Calculated properties

Within DFT-r2SCAN, Pb2Pa2O7 (Cmmm) is found to have an electron mass (along a) of 1.2 m_e, an electron mass (along c) of 1.3 m_e and an electron mass (along b) of 3.9 m_e.
KBe2H5 (C2) was studied in DFT-r2SCAN, where its electron mass (along a) equals 0.42 m_e, its electron mass (along b) equals 0.73 m_e and its electron mass (normal to the ab plane) equals 3.1 m_e.
Within r2SCAN+rVV10, K3PmTb2Te6 (C2/m) is found to have an electron mass (along b) of 0.41 m_e, an electron mass (along a) of 0.41 m_e and an electron mass (normal to the ab plane) of 0.72 m_e.
Ca2CuCoN2 (Pmmm) was studied in DFT-r2SCAN, where its electron mass (along c) equals 0.22 m_e, its electron mass (along b) equals 0.30 m_e and its electron mass (along a) equals 2.4 m_e.
AcCr(PO4)2 (P-3) was studied in r2SCAN+U, where its electron mass (in the ab plane) equals 14 m_e and its electron mass (along c) equals 8.6 m_e.
C10H20N2O6 (P2_1/c) was studied in r2SCAN+rVV10, where its electron mass (along b) equals 9.2 m_e.
Nd2ScRhO6 (P2_1/c) was studied in DFT-r2SCAN, where its electron mass (at 4° from the normal to the ab plane) equals 0.80 m_e, its electron mass (at 4° from a) equals 1.5 m_e and its electron mass (along b) equals 1.5 m_e.
Within DFT-r2SCAN, HT-clinoenstatite magnesium metasilicate is found to have an electron mass (normal to the ab plane) of 0.43 m_e, an electron mass (along b) of 0.45 m_e and an electron mass (along a) of 0.47 m_e.